DFT results

| Compound | Space group | Method | Remark | Formation energy referenced to the Pm-3m phases of Hf3Pb and Pt3Pb [meV/atom] |
|---|---|---|---|---|
| Hf2PtPb | P4/mmm | rSCAN | doubtful: it includes the strain energy of another functional's geometry | -328.5 |